Calculated properties

| Compound | Space group | Case | Method | Electron affinity χ [eV] |
|---|---|---|---|---|
| trigonal Pb2MgSSe2 | P3m1, #156 | (11-20) surface plane, 8.2 Å thick layer | SCAN+rVV10 | 3.3 |
| monoclinic HgSbTeI | Cm, #8 | (0 1 0) surface plane, 10.6 Å thick layer | TASK | 3.6 |
| orthorhombic InTl4I5 | Immm, #71 | (0 1 0) surface plane, 13.7 Å thick layer | mBEEF | 2.7 |
| Te2SeO7 | - | Bi_Te in a sheet, 1 of 8 replaced | HISS | 7.6 |